Simulation summary

gaseous Zr(NH2)(NMe2), name: amido(dimethylamido)zirconium by B2GP-PLYP-D3(BJ)//ωB97X-D3(BJ) (remark: not checked against measurements; a ground state's spin is unsure) -> adiabatic ionization energy 5.56 eV
gaseous Ru(tBu-dad), name: (1,4-di-tert-butyl-1,4-diazabutadiene)ruthenium by ωB97M-V//ωB97X-D3(BJ) (remark: a ground state's spin is unsure; spin-contaminated) -> N 2p share of the orbital emptied by vertical ionization 50 %, C 2p share of the orbital emptied by vertical ionization 33 %, Ru 4d share of the orbital emptied by vertical ionization 9 %, share of the orbital emptied by vertical ionization that lies outside the free atoms' occupied shells 6 %, root-mean-square radius of the orbital emptied by vertical ionization 2.0 Å
amorphous InGaZnO₄ with a low mass density of 4.75 g cm⁻³, O atom (bonded to 2 In, 1 Ga and 1 Zn; 2.77 Å from the defect) at an O vacancy holding two H (charge +2; as one H on metal and a hydroxyl; the missing O was bonded to 1 In and 3 Zn; nearest metals Zn at 1.9 Å, In at 1.9 Å, Zn at 2.0 Å, Zn at 3.1 Å and Zn at 3.2 Å) by LAK on r²SCAN geometries (remark: such values missed their lab check; a learned potential made the glass) -> quadrupole coupling C_Q of ¹⁷O 3.29 MHz
HfO₂:Mg (Pca2₁, 3.12% cation-site substitution, 1.56% of O sites vacant for charge balance), (001) film, -3% biaxial strain, Hf₃₁MgO₆₃ SQS cell, single domain, axis 1 = long axis, axis 3 ∥ P (fluorite reference) by r²SCAN+rVV10 -> clamped-ion piezoelectric constant e33 0.65 C/m², internal-strain part of the piezoelectric constant e33 -0.94 C/m², clamped-ion elastic constant C33 475 GPa
(336̄1) TB in WC (WC type) by DFT (PBEsol) (remark: not checked against measurements) -> work of separation 4.49 J/m²
a-Al₂O₃ with an OH site density of 7.2 sites/nm², reaction O-[C3H9Si]* + MoCl5 → O-MoCl4* + [C3H9Si]Cl at a full inhibitor layer of (dimethylamino)trimethylsilane (bound by SiMe3(NMe2) + H* → SiC3H9* + C2H7N; 2.7 per nm²), less one molecule per cell,, simulation cell cross-section 1.11 nm² by optB88-vdW//r²SCAN+rVV10 (remark: not checked against measurements; one patch of a glass that a learned potential made; the slab has a lower form) -> transition-state energy (relative to the separated reactants) -0.01 eV, activation barrier (from the adsorbed state) 1.54 eV, reaction energy (from the separated reactants to the adsorbed products) -1.84 eV, reaction energy (from the separated reactants to the separated products) -1.19 eV
wurtzite AlN (space group P63mc), Hg on Al's site, net spin 2 μB at charge +1 and 1 μB at charge 0 by r²SCAN + one-dimensional multiphonon theory with HSE06 coupling (remark: other routes probably dominate; such values missed their lab check badly, and real capture can be far faster) -> direct multiphonon capture cross-section at 300 K (hole capture at charge 0) 1.2e-17 cm²
4H-SiC (space group P6₃mc, hexagonal), defect pair of a Si-site vacancy and an O interstitial, 4H polytype, charge +1, spin 1/2, on the hexagonal site of Si, about Cs symmetry, nucleus: Si with 4 C at 1.87 to 1.90 Å, 4.57 Å from the atom with the most spin, mean of 2 alike by PBEsol on HSE06 geometries (remark: a lower, rearranged state exists; the isotropic part lacks core polarization) -> isotropic ²⁹Si hyperfine coupling a -10.6 MHz, axial ²⁹Si hyperfine coupling b (A∥ = a + 2b) -1.30 MHz
clean W(110), C atom (bonded to H and 2 C, and to 2 W of the surface) of intact adsorbed Ru(EtCp)2, adsorbed at a surface density of 0.88 × 10¹⁴ per cm² by r²SCAN ΔSCF on r²SCAN+rVV10 geometries (remark: not checked against measurements; partly dissociated, with a bond stretched by over 18%) -> core-level C 1s binding-energy shift (relative to C bonded to H, 2 C and Ru in gaseous Ru(EtCp)2, 1.43, 1.43 and 2.18 Å from its heavy neighbours, after adding the adsorbate-free surface's work function) -0.20 eV, initial-state part of the C 1s shift (relative to C bonded to H, 2 C and Ru in gaseous Ru(EtCp)2, 1.43, 1.43 and 2.18 Å from its heavy neighbours, after adding the adsorbate-free surface's work function) 2.40 eV, final-state (screening) part of the C 1s shift (relative to C bonded to H, 2 C and Ru in gaseous Ru(EtCp)2, 1.43, 1.43 and 2.18 Å from its heavy neighbours, after adding the adsorbate-free surface's work function) -2.60 eV
H₃PO₄-mediated In–O bond scission in the In₂O₃ model cluster In(OH)F(H₂O)-OIn(OH)₂(H₂O) in water, pathway other than the lowest located, new ligand first coordinates at the metal center, 3 additional waters treated explicitly, 1 molar etchant by r²SCAN-D4/SMD//B3LYP-D4 (remark: this method missed its lab check; the metal has fewer neighbors than in many solids, so may react far more easily than its film; the metal may hold too few waters; ωB97M-V's barriers on metals are below measured ones; forms with a further bridge, which can be much lower, were left out) -> Gibbs energy barrier at 25 °C (largest rise from the reactants or any minimum reached first) 55.2 kJ/mol
gas-phase DEA reaction PtOBr₂ + e⁻ → PtOBr⁻ + Br by PBE0-D3(BJ)//ωB97X-D3(BJ) (remark: not checked against measurements; a ground state's spin is unsure) -> thermochemical threshold energy at 0 K -1.60 eV
AuCu3-type LaSn₃ by r²SCAN + Boltzmann transport with electron-phonon scattering (remark: this method missed its lab check) -> phonon-limited resistivity at 295 K 26.8 μΩ cm, electron mean free path at 295 K, as ρλ over the phonon-limited resistivity 3.56 nm
F⁻-induced Si–O bond scission in the SiO₂ model cluster Si(OH)₃-OSiH₃ in water, no further explicit waters, etchant at 1 mol/L, associative path by r²SCAN-D4/SMD//B3LYP-D4 (remark: this method missed its lab check; with so few waters the separated reactants lie too high, so the etchant seems too reactive) -> Gibbs energy barrier at 25 °C (largest rise from the reactants or any minimum reached first) 38.5 kJ/mol, log10 of the Eyring rate per bond in s⁻¹ (25 °C, 1 mol/L of etchant) 6.1
Si vacancy near the SiO₂-covered polar faces of 4H-SiC, in 4H-SiC, 3.8 Å from C-face SiO₂/4H-SiC(0001̄) interface 2, site coordinated by 4 C by hybrid DFT (HSE06) (remark: one site in one model; this method missed its lab check) -> vertical level above valence band of 4H-SiC (charge -1 to -2) 2.81 eV, relaxation energy after the vertical transition (charge -1 to -2) 0.37 eV, vertical level above valence band of 4H-SiC (charge -2 to -1) 2.08 eV, relaxation energy after the vertical transition (charge -2 to -1) 0.36 eV, mass-weighted displacement ΔQ between the charge states (-1/-2) 1.0 amu^½ Å
wurtzite Al₀.₆₇Sc₀.₃₃N alloyed with La at 8.33% of the cation sites, zero pressure, one Al₂₈Sc₁₆La₄N₄₈ SQS by hybrid DFT (HSE06) (remark: the same calculation in r2SCAN+rVV10 missed its lab check) -> optical permittivity perpendicular to c 5.13, optical permittivity along c 5.25
the gas-phase dissociative electron attachment e⁻ + CoCl2(AsH3) → CoCl2⁻ + AsH3 by CCSD(T)//ωB97X-D3(BJ) (remark: not checked against measurements) -> thermochemical threshold energy at 0 K -1.96 eV